According to r²SCAN, IrNiSi4 (R-3m, rhombohedral) (under uniaxial strain of +1.6% in the [0001] direction, other dimensions fixed) has a DOS near EF (about ±0.2 eV) of 0.188 states/eV per atom.
At the PBEsol level, CdSnS (P21/m) (remark: without LO-TO splitting) shows a highest optical phonon frequency at Γ of 243 cm-1.
At the PBEsol+SOC level, Li2MgN2Zn (R3m, rhombohedral) shows an electron band mass of 0.19 m0.
According to PBEsol, CoFe6Mn2Ni3 (P4mm, tetragonal) (remark: doubtful) has a reflectivity at 589 nm of 68.55 %, a real refractive index (589 nm) of 3.245, an imaginary refractive index (589 nm) of 4.822, a real refractive index (193 nm) of 1.284 and an imaginary refractive index (193 nm) of 1.935.
According to PBEsol, B2Fe3In2 (Cmmm, orthorhombic) (ferromagnetic (100) planes stacked antiferromagnetically) has a DOS near EF (about ±0.4 eV) of 0.783 states/eV per atom, a max. atomic spin moment ms of 2.208 μB and an energy difference E − E(FM start) of 13.84 meV per Fe atom.
According to PET-OMat-S+D3(BJ) (machine-learned potential), C4H10N4Te2 (P-1, triclinic) (4 GPa) has a V/N of 9.4 Å3/atom.
At the HSEsol level, CO2 (Pa-3, cubic) (1 GPa) shows a calculated lowest direct bandgap of 8.595 eV.
According to vdW-DF3-opt2, Ga2NP (R3m, rhombohedral) (8 GPa) has a DOS near EF (about ±0.2 eV) of 0.078 states/eV per atom.
According to SevenNet-l3i5 (machine-learned potential), Co2Hf2Zn (Immm, orthorhombic) has a V/N of 15.6 Å3/atom.
According to PBEsol+DMFT, Cs2F6KMo (Fm-3m, cubic) has a largest screened d-shell local moment in the paramagnetic phase of 2.859 μB and a largest instantaneous d-shell magnetic moment of 2.953 μB.
At the r²SCAN level, In5GaAs4Sb2 (Pmm2) shows a formation energy per atom of -0.31 eV atom⁻¹.
According to r²SCAN, wolframite-type ScTaO4 (P2/c) (-1.2% uniaxial strain along [010]) has a V/N of 11.7 Å3/atom.
According to PBEsol, GaMn2Re (Fm-3m, cubic) has a formation energy per atom of -0.06 eV atom⁻¹.
According to vdW-DF-cx, F6SrW (P312, trigonal) has a V/N of 16.6 Å3/atom.
According to PBEsol, AlGa2N3 (C222, orthorhombic) has a V/N of 11.1 Å3/atom.
At the LDA level, Cr2FeNi3 (P4/mmm, tetragonal) shows a DOS near EF (about ±0.2 eV) of 1.099 states/eV per atom, a spin polarisation near the Fermi level of -9.68 %, a max. atomic spin moment ms of 2.152 μB, an E_MCA (positive: easy axis, negative: easy plane) of 0.023 meV/atom, a magnetocrystalline anisotropy constant K (K > 0 for an easy axis) of 0.365 MJ/m³ and an orbital moment m_orb of the most strongly magnetic element of 0.043 μB.
According to HSE06+D3(BJ), BiPTeZn (R-3m, rhombohedral) (in the unit cell of YZnPTe) has a calculated lowest direct bandgap of 0.869 eV.
At the PBEsol level, Gd2Zr2O7 (C2/m) shows a max. atomic spin moment ms of 6.778 μB.
At the r²SCAN level, AlIn4P4Sb (Imm2, orthorhombic) (biaxially strained by +1.5% in the (001) plane) (remark: doubtful) shows an imaginary refractive index (589 nm) of 0.403.
According to r²SCAN, AlMo5W4 (P4/mmm, tetragonal) has a DOS near EF (about ±0.2 eV) of 0.681 states/eV per atom, a Hill-averaged shear modulus GH of 114.3 GPa, a Hill-averaged Young's modulus of 298.9 GPa, an elastic stiffness coefficient c11 of 458.2 GPa, an elastic stiffness coefficient c12 of 163.8 GPa and an elastic stiffness coefficient c13 of 176.7 GPa.
At the r2SCAN+rVV10 level, B2Ge2H12N2 (P21/c, monoclinic) (2 GPa) shows a distance from B to its farthest first-shell neighbor of 1.217 Å and a ΔV/V of -11.29 %.
According to PBEsol, Fe4Ir (I4/m, tetragonal) has a net spin moment of 2.05 Bohr magnetons per atom.
At the optB88-vdW level, Sr2Te3 (P-1) shows a formation energy per atom of -1.36 eV atom⁻¹.
At the r²SCAN level, IrV5 (Cmmm, orthorhombic) shows a V/N of 13.3 Å3/atom.
At the MS-PBEl level, SbSc5 (Cmmm, orthorhombic) (0.5 GPa) shows a DOS near EF (about ±0.2 eV) of 1.496 states/eV per atom.
According to HSE06, BaMg2O8P2 (P-3, trigonal) (biaxially strained by -2% in the (0001) plane) (remark: doubtful) has a hole effective mass mh* harmonically averaged over directions of 5.047 m0.
At the r²SCAN level, La3Y3P2As4 (C2) shows a DOS near EF (about ±0.4 eV) of 0.086 states/eV per atom.
According to r²SCAN, AlInTi2 (P4/mmm, tetragonal) (biaxially strained by -1.6% in the (100) plane) has a c of 8.210 Å, a theoretical density of 5.767 g/cm³, an average nearest-neighbor distance of 2.798 Å, a shortest In–X distance (X in the first shell) of 2.849 Å, a distance from In to its farthest first-shell neighbor of 3.013 Å and an out-of-plane strain ε⊥ for the (100) orientation of 0.984 %.
At the PET-OMAD-S (machine-learned potential) level, β-brass (CuZn) (Pm-3m, cubic) ((111) plane strained biaxially by +1.5%, remaining dimensions unchanged) shows an E(ε) − E(0) of 5.038 meV/atom and a direction-averaged in-plane stress σip (positive for tension) of 4.200 GPa.
According to MACE-MPA-0 (machine-learned potential), CNNb2V2 (P3m1, trigonal) has a Hill-averaged shear modulus GH of 87.81 GPa, a Hill-averaged Young's modulus of 235.8 GPa, an elastic stiffness coefficient c11 of 387.0 GPa, an elastic stiffness coefficient c12 of 170.3 GPa, an elastic stiffness coefficient c13 of 175.9 GPa and an elastic stiffness coefficient c33 of 433.5 GPa.
According to HSE06, Nb3Zn2 (I4/mmm) (on the lattice of Nb3Au2) has a DOS near EF (about ±0.2 eV) of 0.580 states/eV per atom.
According to PET-OMat-S (machine-learned potential), Au3Ba8Cu3Zn2 (P1, triclinic) has a lowest zone-center optical phonon frequency (negative if imaginary) of 31.63 cm-1.